Calculations on B_Ga-H_i in GaAs (charge 0, spin 1/2, about C3v symmetry, nucleus: Ga with 4 As at 2.45 to 2.46 Å, 10.49 Å from the atom with the most spin, mean of 3 alike) with r²SCAN on HSE06 geometries (remark: the isotropic part lacks core polarization; in a test radical the isotropic part was over 25% off the all-electron value) yield an isotropic ⁶⁹Ga hyperfine coupling a of 7.60 MHz and an axial ⁶⁹Ga hyperfine coupling b (A∥ = a + 2b) of 0.20 MHz.
Calculations on Mo on Ga's site in wurtzite GaN (P63mc) (charge +2, spin 1/2, about Cs symmetry, nucleus: Ga with 4 N at 1.93 to 2.03 Å, 3.26 Å from the atom with the most spin, mean of 2 alike) with HSE (remark: the isotropic part lacks core polarization) yield an isotropic ⁶⁹Ga hyperfine coupling a of 53.5 MHz and an axial ⁶⁹Ga hyperfine coupling b (A∥ = a + 2b) of 4.71 MHz.
With HSE, we obtain for Ti_Ga-O_i in β-Ga2O3 (charge 0, spin 1/2, on the Ga site with 6 O at a mean 2.00 Å, about C1 symmetry, nucleus: Ga with 5 O at 1.85 to 2.01 Å, 2.01 Å from the atom with the most spin) (remark: this charge is never the stable one; the isotropic part lacks core polarization) an isotropic ⁶⁹Ga hyperfine coupling a of -99.1 MHz and an axial ⁶⁹Ga hyperfine coupling b (A∥ = a + 2b) of -2.81 MHz.
Calculations on Ga_Al-Mg_Al in AlN (charge 0, spin 1/2, about Cs symmetry, nucleus: Ga with 4 N at 1.92 to 1.96 Å, part of the defect, 1.96 Å from the atom with the most spin) with DD-PBE0 on HSE06 geometries (remark: the isotropic part lacks core polarization) yield an isotropic ⁶⁹Ga hyperfine coupling a of -94.7 MHz and an axial ⁶⁹Ga hyperfine coupling b (A∥ = a + 2b) of 2.37 MHz.